Au6Cu (P4/mmm), neutral point defect V_{Au} (8-fold site), 28-atom simulation cell, Cu-rich chemical potentials
functional: r2SCAN+SOC
remark: doubtful: it includes the strain energy of another functional's geometry
formation enthalpy: 1.11 eV

Ga4Al2AsSb5 (C2)
functional: PBEsol
electron effective mass m*: 0.03 m₀

Cu3Sn2Bi (P6_3/mmc)
functional: PBEsol
bulk modulus: 88 GPa

CsHg2InTe4 (I222)
functional: r2SCAN
unit-cell parameter a: 7.376 Å
b-axis lattice constant: 9.238 Å
length of lattice vector c: 9.838 Å

B1 scandium arsenide(001) slab, 8.1 Å thick
functional: LDA
density of states within about 0.2 eV of the Fermi energy: 0.133 states/eV per atom

ordered Sc2As0.5Sb0.5Bi (P2/m), point defect Sn_{Bi} (site 1 of 2), 1/8 substitution
functional: r2SCAN+D3(BJ)-ATM
density of states within about 0.4 eV of the Fermi energy: 0.235 states/eV per atom

K4BeP2 (R-3m), (11-20) surface, 11.0 Å film
functional: HSEsol
electron affinity χ: 1.69 eV

NbAl5 (C2/c), point defect Zr_{Nb}, 1/6 substitution
functional: PBEsol
density of states within about 0.4 eV of the Fermi energy: 0.388 states/eV per atom

Sc4FeCo3(100) slab (I4/mmm), 10.8 Å thick
functional: HSE06
density of states within about 0.2 eV of the Fermi energy: 0.320 states/eV per atom
spin polarisation in the vicinity of the Fermi level: 28.85 %
maximum atom-resolved spin moment: 2.865 Bohr magnetons

ordered CdS0.2Se0.2Te0.6(010) slab (Cm), 8.9 Å thick
functional: HISS
calculated minimum direct energy gap: 2.584 eV

TaNbCAs (P-6m2), Bi substituting for As (next to 6 Nb), 1 in 8
functional: r2SCAN
substitution energy: 2.55 eV

Ta2Mn3Ge (R-3m), neutral point defect V_{Ge}, 24-site supercell, all Δμ = 0 relative to the elemental phases
functional: PET-OMat-S (machine-learned potential)
formation enthalpy: 3.03 eV

Ca2Pt3AuGe4 (P-4m2), neutral point defect B_{i}, 30-atom simulation cell
functional: r2SCAN+SOC
density of states within about 0.4 eV of the Fermi energy: 0.384 states/eV per atom

LuTlPo2 (R-3m)
functional: r2SCAN
ΔH_f: -0.93 eV/atom

Pt11In5 (P2/m), neutral point defect V_{Pt} (site 3 of 7), 32-atom simulation cell
functional: PBEsol
density of states within about 0.4 eV of the Fermi energy: 0.433 states/eV per atom

RhAl8(110) slab (I4/mmm), 11.9 Å thick
functional: SevenNet-l3i5 (machine-learned potential)
γ_surf: 0.68 J/m²

TaV5Rh2 (P-4m2), neutral point defect Rh_{V} (site 1 of 2), 32-atom simulation cell
functional: PBEsol
density of states within about 0.4 eV of the Fermi energy: 1.004 states/eV per atom

Sb6S3Se2Te4 (Cm)
functional: HSEsol
calculated E_gap: 0.48 eV

VSn2(0001) slab (P6_222), 7.3 Å thick
functional: HSE12
remark: doubtful
work function: 4.21 eV

Sc4SbBi3 (P2/c)
functional: r2SCAN
shortest interatomic contact: 2.957 Å

CaPb(110) slab (P4/mmm), 10.1 Å thick
functional: HSE06
remark: doubtful: it includes the strain energy of another functional's geometry
γ_surf: 0.47 J/m²

ScRu2Ge2 (I4/mmm), point defect Ga_{Ge}, Ga doping level: 10%
functional: r2SCAN
density of states within about 0.4 eV of the Fermi energy: 0.534 states/eV per atom

LiNbO3-type ZnTiO3 (R3c), Ni substituting for Ti, 1 in 8
functional: PBEsol
substitution energy: 7.92 eV

LaIrAl3, thin (100)-oriented layer, around 9 Å in thickness
functional: PBEsol
work function: 3.88 eV

VW3CN3 (P3m1), neutral point defect v_{W} (site 1 of 3), 32-site supercell, all Δμ = 0 relative to the elemental phases
functional: PBEsol
formation enthalpy: 2.58 eV

Ba8SrPt4 (P-1), neutral point defect C_{i}, 26-site supercell, all Δμ = 0 relative to the elemental phases
functional: HSE06
remark: doubtful: it includes the strain energy of another functional's geometry
formation enthalpy: 2.50 eV

Hf2CN (R3m), neutral C interstitial, 28-atom cell, from the pure elements
functional: optB86b-vdW
remark: doubtful: it includes the strain energy of another functional's geometry
formation enthalpy: 1.12 eV

YPd8Ga4 (C2/m), Sn substituting for Ga, 1 in 8
functional: HISS
density of states within about 0.4 eV of the Fermi energy: 0.317 states/eV per atom

CuI (P-3m1), Br substituting for I, 1 in 18
functional: r2SCAN+D3(BJ)
unit-cell parameter a: 4.086 Å
length of lattice vector c: 7.184 Å
average distance from the impurity site to the 4 nearest atoms: 2.550 Å
ΔV_atom/V_atom: -0.757 %

CdPtRh2O6 (Cmmm), point defect S_{O} (2-fold site), 1/24 substitution
functional: WC
density of states within about 0.4 eV of the Fermi energy: 0.605 states/eV per atom

Al2BiSbO8 (Cmmm), neutral point defect Sb_{Al}, 24-site supercell, all Δμ = 0 relative to the elemental phases
functional: SevenNet-l3i5 (machine-learned potential)
formation enthalpy: 4.27 eV

ordered W0.5Mo0.5SeTe (Cm), 2D slab, 2 layers thick
functional: HSE06+D3
average nearest-neighbor distance: 2.573 Å
height difference Δz between the highest and lowest atoms: 10.60 Å
average layer-to-layer distance: 6.960 Å